Simulation summary

HSE06-D3(BJ)//r²SCAN+rVV10 predicts that the reaction AlMe2(OiPr) → AlC5H13O(H)* (in which the surface's O-H bond parts, with what it took from the surface in brackets; AlMe2(OiPr) = isopropoxodimethylaluminium) on amorphous Al2O3 with 7.2 OH per nm² (1.11 nm² cell) (remark: not checked against measurements; one patch of a glass that a learned potential made; the slab has a lower form) has a reaction energy (from the separated reactants to the adsorbed products) of -2.66 eV.
PBE0-D3(BJ) on r²SCAN+rVV10 geometries gives the reaction Si-C + NH3 → Si-NH2 + H-C of one molecule with one Si-C bond in a-SiCN:H with 39 at.% H (modeled as Si$_{36}$N$_{22}$C$_{28}$H$_{54}$) (one bond chosen as representative, 1.9 Å long, coordination 1 N + 3 C at the attacked Si and 1 H + 3 Si at the leaving C, angles to the bond at that C 104°, 110°, 121°) (remark: barely checked against measurements; the glass is a bond-switching model; probably about 0.2 eV too low, to judge by coupled cluster on molecules) a transition-state energy (relative to the free gas and the empty glass) of 2.71 eV and an activation barrier (from the molecule's lowest state beside the bond) of 2.64 eV.
scalar-relativistic PBE0 predicts that the isolated neutral K–Sr diatomic system (state: lowest found, energy reference: free atoms) (remark: not checked against measurements) has an interaction energy (0.6 Å apart) of 769.1 eV, an interaction energy (0.7 Å apart) of 486.0 eV, an interaction energy (0.8 Å apart) of 319.6 eV, an interaction energy (0.9 Å apart) of 212.7 eV, an interaction energy (1 Å apart) of 142.9 eV and an interaction energy (1.1 Å apart) of 99.30 eV.
(RPA+rSE)@PBEsol//r²SCAN+rVV10 predicts that the reaction HCl(g) → HCl(surface, split or whole) on hydroxylated (0001) surface of α-quartz SiO$_2$, initially with 9.7 geminal silanol groups nm⁻², after adsorbing 5.6 HCl nm⁻² (periodic surface cell, 1.44 nm² in area) (remark: not checked against measurements) has a mean reaction energy (from zero up to this coverage) of -0.22 eV.